Computed values

With r²SCAN, we obtain for F on C's site next to Mg on Si's site in 4H-SiC (space group P63mc) (4H polytype, charge +1, on the Si site with 4 C at 1.88 to 1.89 Å and the C site with 4 Si at 1.88 to 1.90 Å) an average partial charge from Bader analysis of 2 carbon atoms 3.6 Å away from the defect center of -2.74 e, an average partial charge from Bader analysis of 2 carbon atoms 3.9 Å away from the defect center of -2.73 e, an average partial charge from Bader analysis of 2 silicon atoms 3.9 Å away from the defect center of 2.75 e and a Bader partial charge q on one silicon atom lying 4.0 Å from the defect center of 2.73 e.
Calculations on a 2-atom Nb cluster on bare β-Mo2N(001) (lowest form found, unreacted with the surface) with GGA-PBEsol (remark: the same calculation in r2SCAN+rVV10 missed its lab check; rests on an intact structure that is metastable against reacting with the surface) yield an island binding energy per atom with respect to well-separated adatoms (> 0 if bound) of 0.28 eV, a reaction energy for cluster(N) → cluster(N−1) + isolated adatom, all adsorbed of 0.55 eV and an energy per atom relative to the bulk metal of 1.34 eV.
With DD-r²SCAN + one-dimensional multiphonon theory with HSE06 coupling, we obtain for O-site N in rutile O2Sn (net magnetization 0 μB (q = +5), 1 μB (q = +4)) (remark: it has rearranged away from the named sites; the same atoms are lower as another defect; an unsure charge correction; from an extrapolated curve; other routes probably dominate; such values missed their lab check badly, and real capture can be far faster) an electron trapping cross-section at 300 K, direct multiphonon mechanism, trap charge +5 before capture of 2.6e-20 cm².
Calculations on Bi on Si's site next to interstitial C in diamond cubic Si (space group Fd-3m) (net spin 1 μB at charge 0 and 0 μB at charge -1) with HISS (remark: such barriers missed their lab check, and real ones can be far lower) yield a ΔEb for electron capture, q = 0 (classical, from potential energy curves along the configuration coordinate) of 0.13 eV, a Marcus barrier height for electron trapping at the defect with charge 0 of 0.11 eV and a Marcus barrier height for hole trapping at the defect with charge -1 of 1.83 eV.
Calculations on WO(OH)2Cl2 + H2O → WO(OH)3Cl + HCl (gas-phase protonolysis) with PBE0-D3(BJ)//ωB97X-D3(BJ) (remark: the same calculation in ωB97M-V missed its lab check on transition metals' reaction enthalpies) yield a ΔH of reaction at 298 K of 16.0 kJ mol⁻¹.
Calculations on a near-interface Se vacancy in the amorphous Al2O3/monolayer WSe2 stack (1L-WSe2 side of interface 1, defect-interface separation 1.6 Å) with r²SCAN+rVV10 (remark: one site in one model; one charge is only metastable; includes a wider rearrangement of the stack; the same calculation in HSE06 missed its lab check) yield an energy separation from the monolayer WSe2 VBM up to the (-1/-2) transition level of 1.67 eV.
Calculations on Ga-site Sc paired with the N self-interstitial in alpha-GaN (charge +2, spin 1/2, about Cs symmetry, nucleus: Ga with 4 N at 1.89 to 2.04 Å, 2.04 Å from the atom with the most spin, mean of 2 alike) with HSE (remark: the isotropic part lacks core polarization) yield a gallium-69 hyperfine parameter along the principal axis of weakest coupling of 4.85 MHz, a ⁶⁹Ga A-tensor eigenvalue of intermediate magnitude of 5.76 MHz and a ⁶⁹Ga principal hyperfine coupling constant (largest in magnitude) of 68.4 MHz.
Calculations on a Zn atom (neighbours O at 1.98, 1.98, 1.99, 2.05 and 2.29 Å; nearest metal Ga at 2.93 Å) in amorphous In-Ga-Zn-O (In:Ga:Zn = 3:2:1) (melt-quench model no. 5, without defects) with r²SCAN ΔSCF (remark: not checked against measurements; a learned potential made the glass) yield a Zn 2p binding energy relative to the average for zinc in the defect-free film of -0.20 eV.
Calculations on the gas-phase reaction RuCp2 + Si(OH)(OSiH3)3 → RuCp(OH) + Si(OSiH3)3(cyclo[CHCHCHCHCH]) (second reactant: a molecular model of a lone silanol; surface modeled: silica) with transition-state theory with Eckart tunneling on PW6B95-D3(BJ)//ωB97X-D3(BJ) (remark: not checked against measurements; another of the model's groups binds in the highest saddle, which may lie too low) yield a log₁₀ of the second-order rate constant (cm³ molecule⁻¹ s⁻¹) in the infinite-pressure limit at 100 °C of -57.8, a log₁₀ of the second-order rate constant (cm³ molecule⁻¹ s⁻¹) in the infinite-pressure limit at 200 °C of -48.0, a log₁₀ of the second-order rate constant (cm³ molecule⁻¹ s⁻¹) in the infinite-pressure limit at 300 °C of -42.4 and a log₁₀ of the second-order rate constant (cm³ molecule⁻¹ s⁻¹) in the infinite-pressure limit at 400 °C of -38.6.
Calculations on one impact of a neutral 50 eV Ar atom on rearranged form of amorphous SiO2 with F (incident at 30° from the normal, on a line that passes 1.24 Å from O 2.6 Å below the top and 1.90 Å from Si 4.0 Å below the top, slab at 0 K, depths below the host's highest atom, negative above it) with r²SCAN molecular dynamics (remark: one trajectory, not a mean; a learned potential made the glass) yield a kinetic energy of the target slab 26.2 fs into the simulation of 0.61 eV, a kinetic energy of the target slab 29.8 fs into the simulation of 2.84 eV, a kinetic energy of the target slab 45 fs into the simulation of 5.14 eV, a kinetic energy of the target slab 65.4 fs into the simulation of 9.12 eV, a kinetic energy of the target slab 94.7 fs into the simulation of 10.10 eV and a kinetic energy of the target slab 117.7 fs into the simulation of 10.12 eV.
Calculations on wurtzite ZnO doped with Ce (2.08% of cation sites), charge-compensated by cation vacancies (2.08% of cation sites) (fully relaxed, single Zn46CeO48 SQS, single domain) with r²SCAN+rVV10 yield an e33 (clamped-ion) of -0.69 C/m2, an internal-relaxation part of the piezoelectric stress coefficient e33 of 2.10 C/m2 and an elastic constant C33 without internal-strain relaxation of 313 GPa.
With r²SCAN+rVV10, we obtain for an N atom (in C4H12HfN2; bonded to 2 C and Hf, and to Ti of the surface) of the adsorbed product of the step Hf(NMe2)3* → Hf(NMe2)2* + NMe2* (earlier: Hf(NMe2)4 dissociates at its bond to NMe2) on bare TiN(100) surface (θ = 0.86 nm⁻²) (remark: the program warned about the relaxation's electronic state; the product may have lower forms) a N–C bond length of 1.46 Å, a N–Hf bond length of 2.14 Å, a d(N–Ti_surf) of 2.32 Å and a vertical position with respect to the top non-H surface atom prior to adsorption of 2.3 Å.
With PBEsol ΔSCF on r²SCAN+rVV10 geometries, we obtain for a Cl atom (bonded to W, and to 2 Ru of the surface) of intact adsorbed WOCl4 on Ru(0001)-(2×2) with 0.25 ML of O in hcp sites (θ = 0.99 nm⁻²) (remark: its lab check passed, but had no case like this; at best metastable, as a reacted form is lower) a Cl 2p3/2 binding energy (referenced to the Fermi level, calibrated to one measured line) of 199.05 eV.
With HSE, we obtain for O_i defect in amorphous In-Ga oxide, cation ratio In:Ga = 1:5 (site in which it sits as a peroxide ion with charge 0, one O having Ga neighbours at 2.00, 2.02 Å and the other Ga at 1.86 Å plus In at 2.52 Å, Fermi level at E_CBM, μ_O = ½E_tot(O2)) (remark: a learned potential made the glass; not checked against measurements, and a related check on crystals missed; a single hole may be bound too weakly; one site in one model; includes a lasting rearrangement of the glass) a formation energy at charge -1 of 0.21 eV.
Calculations on the reaction Cu(OiPr)* → Cu vacancy + Cu(OiPr)(g) at a top Cu atom (originally bonded to 3 Cl) on (110)-oriented CuCl surface (1.60 nm² surface cell) with HSE06-D3(BJ)//r²SCAN+rVV10 (remark: not checked against measurements; the whole slab distorted, so it may not be the real surface) yield a desorption energy (E_des) of the etch product of 3.39 eV.
With RPBE on r²SCAN geometries, we obtain for B-for-Mo substitution in amorphous Mo2C (average over sites) (remark: not checked against measurements; a learned potential made the glass) an E_f of the substitutional defect relative to bulk B and bulk Mo of 0.82 eV.